Task: estimate the bond-order (force field) result for Cd4Te3Se in Cm.
Answer: energy relative to the composition-weighted average of CdSe and CdTe in their P63mc forms 11.42 meV/atom